| Crystal | System | Theory | Remark | Result |
|---|---|---|---|---|
| clean Cu(100) | ordered monolayer of the phosphonic acid C2H7O3P (R-PO(OH)2 → RPO3H* + ½ H2, R = ethyl), 3.94 × 10¹⁴ molecules/cm², 1 per cell | rev-vdW-DF2 | this kind of calculation missed its lab check | z_max(molecules) − z_max(uncoated surface), excluding H atoms 4.8 Å |
| gas-phase dissociative ionization e⁻ + MoCp2 → MoCp + Cp⁺ + 2 e⁻ | - | r2SCAN-D4//ωB97X-D3(BJ) | not checked against measurements | thermodynamic energy threshold E_thr at 0 K 13.33 eV |
| cubic yttrium(III) oxide | V_O defect, charge +1, spin 1/2, about C1 symmetry, nucleus: O with 4 Y at 2.17 to 2.35 Å, 6.23 Å from the atom with the most spin | HSE06 | - | local p-channel spin population (PAW-sphere projection) 0.006 electrons |
| amorphous 1:1:2 indium-gallium-zinc oxide | O atom (bonded to 1 In, 1 Ga and 2 Zn; 3.42 Å from the defect) at an O vacancy (charge +2; the missing O was bonded to 1 In and 3 Zn; nearest metals Zn at 2.0 Å, Zn at 2.0 Å, Zn at 2.3 Å, In at 2.4 Å and In at 3.3 Å) | HSE06 on r2SCAN geometries | such values missed their lab check; a learned potential made the glass; includes a lasting rearrangement of the glass | ¹⁷O quadrupole coupling constant (C_Q) 3.22 MHz |